Calculated properties

Within a fit to the RPA's screening (on r²SCAN's bands), La3BiSe6 (Pnnm) is found to have a screening parameter of 1.24 Å⁻¹.
Mg15SnTe8S8 (C2, #5) was studied in a fit to the RPA's screening (on r²SCAN's bands), where its screening parameter equals 1.14 Å⁻¹.
Within a fit to the RPA's screening (on r²SCAN's bands), Ga2GeSe (I-42d, #122) is found to have a screening parameter of 1.17 Å⁻¹.
Within a fit to the RPA's screening (on r²SCAN's bands), ZnGeSbAs (Cc, #9) is found to have a screening parameter of 1.18 Å⁻¹.